{"formula": "SrCrO3", "sg": "C2221", "xc": "r²SCAN+U", "calculated direct band gap [eV]": 0.81}